First-principles data

- α-quartz SiO2(10-10) with 7.6 vicinal silanols per nm², reaction O-H* + Si2Cl6 → O-Si(SiCl3)Cl2* + HCl (first ligand exchange; SiCl3 = trichlorosilyl), simulation box cross-sectional area: 1.31 nm2: HSE06-D3(BJ)//r2SCAN+rVV10 with a ωB97M-V cluster correction (remark: r2SCAN+rVV10 missed its lab check on barriers) activation barrier (from the adsorbed state) 0.70 eV, transition-state energy (relative to the separated reactants) 0.05 eV, reverse barrier (from the adsorbed products) 0.52 eV, overall barrier (largest rise from any state to a later one, desorption included) 0.70 eV
- Ge(100)-(2×1), with one F on each dimer atom, etch step (*Ge)GeF3 + HCl(g) → *GeH + GeClF3(g) (HCl breaking the last Ge-Ge back bond; once the site has reacted with 2 F2), 1.28 nm² cell: rev-vdW-DF2//r2SCAN+rVV10 (remark: r2SCAN+rVV10 missed its lab check on barriers; other bonds change too) activation barrier (from the adsorbed state) 1.48 eV, transition-state energy (relative to the separated reactants) 1.13 eV